r2SCAN+rVV10 with HSE06 band edges gives a Mo-on-Te antisite in In₂MoO₄(TeO₃)₂ in P2₁/c (4e site (0.39, 0.23, 0.76)) a number of unpaired electrons in the +2 charge state of 0.00, a number of unpaired electrons in the +1 charge state of 1, a number of unpaired electrons in the 0 charge state of 2, a number of unpaired electrons in the -1 charge state of 3, a number of unpaired electrons in the -2 charge state of 0.00 and a number of unpaired electrons in the -3 charge state of 1.
r2SCAN with HSE06 band edges predicts that a native In interstitial in chalcopyrite CuInS₂ in I4̄2d has a number of unpaired electrons in the +2 charge state of 1 and a number of unpaired electrons in the +1 charge state of 0.00.
r2SCAN with HSE06 band edges gives a native S interstitial in ZnBe₂S₃ in Fdd2 a number of unpaired electrons in the +2 charge state of 0.00, a number of unpaired electrons in the +1 charge state of 1, a number of unpaired electrons in the 0 charge state of 0.00 and a number of unpaired electrons in the -2 charge state of 0.00.
r2SCAN with HSE06 band edges gives a Pt vacancy in Ba₅Pt₂O₉ in P321 (Wyckoff 2d, x = 1/3, y = 2/3, z = 0.9) a number of unpaired electrons in the +1 charge state of 1, a number of unpaired electrons in the 0 charge state of 2, a number of unpaired electrons in the -1 charge state of 1, a number of unpaired electrons in the -3 charge state of 1 and a number of unpaired electrons in the -4 charge state of 0.00.
r2SCAN with HSE06 band edges predicts that Ba vacancy in Ba3CaSi2 in Ibam (site 4a at 0 0 0.25) (remark: further charges may be stable) has a number of unpaired electrons in the -1 charge state of 1 and a number of unpaired electrons in the -2 charge state of 0.00.
r2SCAN with HSE06 band edges gives a substitutional F impurity at the O site in SrGaTaO₅ in C2/c (4e site (0, 0.06, 0.25)) (remark: further charges may be stable) a number of unpaired electrons in the +1 charge state of 0.00 and a number of unpaired electrons in the 0 charge state of 1.
r2SCAN+rVV10 with HSE06 band edges gives a substitutional Co impurity at the Cd site in wurtzite CdS a number of unpaired electrons in the +1 charge state of 4 and a number of unpaired electrons in the 0 charge state of 3.
r2SCAN with HSE06 band edges predicts that O vacancy in Bi2Al4O9 in Pbam (site 4g at 0.14 0.07 0) (remark: further charges may be stable) has a number of unpaired electrons in the +2 charge state of 0.00, a number of unpaired electrons in the +1 charge state of 1 and a number of unpaired electrons in the 0 charge state of 0.00.